Simulation summary

InKRb2F6 (space group Fm-3m, No. 225), (001)-plane biaxial strain: +2.4% / PBE / CBM effective mass: 0.57 m_e